First-principles data

PBEsol gives Sc2LuAlO6 (P-6m2, no. 187) (-3% uniaxial strain along [0001]) an atomic volume of 11.7 Å3/atom.